Crystal; Space group; System; Theory; Ionization potential [eV]
rhombohedral ordered AlP0.5As0.5 (11-20) surface; R3m, No. 160; 13.9 Å film; HSE06; 5.9